m-ZrO2(-111) surface hydroxylated with 4.5 bridge-bonded OH per nm², reaction O-Zr(C5H5)(NMe2)2* + O3 → O-Zr(C5H5)(NMe2)(NMeCH2-OOOH)* (oxidant's insertion; following O-H* + ZrCp(NMe2)3 → O-Zr(C5H5)(NMe2)2* + HNMe2; the grafted Zr is bonded to two O of the surface), periodic surface cell, 1.33 nm² | RPBE//r2SCAN+rVV10 (remark: not checked against measurements; other bonds change too) | reaction energy relative to the separated reactants -1.45 eV
Ga1 Sb1 (space group F-43m), beryllium interstitial at the Sb-core 30-degree Shockley partial, Burgers vector 1/6⟨112⟩, line along ⟨110⟩, glide plane (111), core structure: glide set, with its core atoms paired along the line, one defect per 17.3 Å of line | r²SCAN (remark: this method missed its lab check in Si) | binding energy to the dislocation (positive = attractive) at a Fermi level 0.09 eV above the VBM 0.84 eV | binding energy to the dislocation (positive = attractive) at a Fermi level 0.36 eV above the VBM 0.84 eV